Simulation summary

According to GGA-PBEsol, cubic BiInMg (space group F-43m) has a Voigt–Reuss–Hill shear modulus of 13.57 GPa, an aggregate Young's modulus Y (VRH) of 36.54 GPa, a C11 of 69.63 GPa, a C12 of 24.84 GPa, a C44 of 9.58 GPa and a ν_H of 0.347.